Within EAM (force field), rhombohedral Mo3Co3Al2 (No. 155) (at 8 gigapascals) (remark: without LO-TO splitting) is found to have a highest Γ-point phonon frequency of 340 1/cm.
Within PET-MAD-S 1.6 (machine-learned potential), tetragonal ordered Mg0.6Zn0.4Te (No. 119) (lattice parameters set to Cd3Zn2Te5 values) (remark: without LO-TO splitting) is found to have a highest Γ-point phonon frequency of 295 1/cm.
Within GGA-PBEsol, La2CaSnO6 (R-3) (remark: without LO-TO splitting) is found to have a highest Γ-point phonon frequency of 627 1/cm.
Within r²SCAN+D3(BJ)-ATM, rhombohedral ordered ZnAl0.5Ga1.5O4 (No. 166) (remark: without LO-TO splitting) is found to have a highest Γ-point phonon frequency of 730 1/cm.
Within PET-OMat-S (machine-learned potential), tetragonal CrMn2Ni (No. 123) (ε_[100] = -0.75%, uniaxial) (remark: without LO-TO splitting) is found to have a highest Γ-point phonon frequency of 256 1/cm.
Within PET-OMat-S (machine-learned potential), hexagonal TiCoGe (No. 189) (remark: without LO-TO splitting) is found to have a highest Γ-point phonon frequency of 303 1/cm.
tetragonal Ti2CuGe (No. 123) (+1% isotropic strain within the (001) plane) was studied in GGA-PBEsol (remark: without LO-TO splitting), where its highest Γ-point phonon frequency equals 324 1/cm.
Within HSE, MgInZr8Au2 (I4/mmm) (remark: without LO-TO splitting) is found to have a highest Γ-point phonon frequency of 263 1/cm.